First-principles data

Within PBEsol (partly with r²SCAN force constants) + T-matrix and Boltzmann transport, Zr on C's site in 3C-SiC [F-43m] (neutral, Zr relaxed off the site, like an interstitial beside a vacancy, 1e20 defects/cm³) (remark: the same calculation in r2SCAN missed its lab check; may not be converged in the phonon mesh; from a small supercell, whose images affect the defect strongly) is found to have a reduction of the lattice thermal conductivity at 300 K of 73 % and an added thermal resistivity at 300 K of 5.7 m K/kW.

Within HSE06 (partly with r²SCAN force constants) + T-matrix and Boltzmann transport, a substitutional cerium dopant in cubic diamond (C) (charge q = 0, n_def = 1×10²⁰ cm⁻³) (remark: the same calculation in r2SCAN missed its lab check; from a small supercell, whose images affect the defect strongly) is found to have a reduction of the lattice thermal conductivity at 300 K of 84 % and an added thermal resistivity at 300 K of 2.0 m K/kW.

An yttrium dopant on a gallium site in rhombohedral ZnInGaO₄ [R3m] (1 × 10²⁰ neutral defects per cm³, ordered configuration, averaged over crystal directions) was studied in PBEsol (partly with r²SCAN force constants) + T-matrix and Boltzmann transport (remark: the same calculation in r2SCAN missed its lab check; the real, disordered material conducts heat much less well; probably a little high, from the phonon mesh), where its reduction of the lattice thermal conductivity at 300 K equals 9.1 % and its added thermal resistivity at 300 K equals 4.3 m K/kW.

A strontium dopant on an aluminum site in corundum (Al₂O₃) (q = -1, Sr relaxed off-site, no electron–phonon scattering, defect density 1e20 cm⁻³, isotropic average) was studied in PBEsol (partly with r²SCAN force constants) + T-matrix and Boltzmann transport (remark: the same calculation in r2SCAN missed its lab check on dopants that give free carriers; the defect's scattering is probably a little low), where its reduction of the lattice thermal conductivity at 300 K equals 29 % and its added thermal resistivity at 300 K equals 11 m K/kW.